Simulation summary

formula  space group  theory  largest local spin magnetic moment μ_spin [μB]
AgMnF3  R-3  PBE+U  4.670